Simulation summary

NbTa2Hf4C7 (C2/m)
functional: DFT-PBEsol
mean atomic volume: 11.6 Å^3/atom

HfTaSe (P4/nmm)
functional: r²SCAN+D3(BJ)
mean atomic volume: 19.7 Å^3/atom

Zn4Mg2Se5Te (Cm)
functional: DFT-PBEsol
mean atomic volume: 24.6 Å^3/atom

Cd2Ba4AsP3 (Cm)
functional: PET-OMat-S (machine-learned potential)
mean atomic volume: 32.0 Å^3/atom

Ni2SnSe2S (C2/m)
functional: DFT-r2SCAN
mean atomic volume: 18.4 Å^3/atom

SnCa2Sr4GeTe8 (C2/m)
functional: DFT-HSE06
mean atomic volume: 34.4 Å^3/atom

Mg3YLu3Co2 (Pm)
functional: DFT-PBEsol
mean atomic volume: 22.0 Å^3/atom

Cd2SSe (I-42d)
functional: DFT (LDA)
mean atomic volume: 25.3 Å^3/atom

Hg2Cd3Se2Te3 (Cm)
functional: DFT-HSE06
mean atomic volume: 32.8 Å^3/atom

Ni2Fe2Zr7HfAs4 (Cm)
functional: r²SCAN+rVV10
mean atomic volume: 17.5 Å^3/atom

Nb4C5 (I4/m)
functional: DFT-PBEsol
mean atomic volume: 11.9 Å^3/atom

Sc4AsS3 (I4/mmm)
functional: DFT-PBEsol
mean atomic volume: 17.8 Å^3/atom